Crystal & Space group & System & Theory & Remark & Result \\
\hline
CuMnO2 & C2/m & -1.5% uniaxial strain along [010] & PBEsol & - & d$_{max}$ from O to its first coordination shell 1.919 Å \\
WPdGe & P-62m & - & PET-OMAD-S (machine-learned potential) & - & Hill-averaged shear modulus G$_{H}$ 78.59 GPa; polycrystalline Young's modulus (Hill) 211.4 GPa; C11 319.7 GPa; C12 169.7 GPa; C13 191.1 GPa; C33 306.9 GPa \\
SnMnAg$_{2}$ & Fm$\bar{3}$m & using the Ni$_{2}$MnSn cell parameters & PBE & - & magnetization M 0.9 μB per atom \\
FeMnY$_{2}$O$_{6}$ & P$\bar{6}$m2 & at a pressure of 16 GPa & HSE06 & not the ground state & maximum site-projected spin moment 3.774 Bohr magnetons \\
In5GaSe5S & P3m1 & - & PBE+D3(BJ) & - & C33 37.23 GPa; C44 11.11 GPa \\
PdPtTi$_{2}$Si$_{4}$ & Pm & (100)-plane biaxial strain: -3.6%, cell clamped out of plane & revPBE & - & average DOS within approximately ±0.2 eV of the Fermi level 0.346 states/eV per atom \\
SnAgSc$_{2}$ & F$\bar{4}$3m & - & MACE-MPA-0 (machine-learned potential) & - & E$_{f}$ -0.1 eV per atom \\
GaAg$_{6}$Sb & Pmm2 & -2.25% axial strain along [100] at fixed cross-section & PBE+D4 & - & theoretical electronic band gap 0.0 eV \\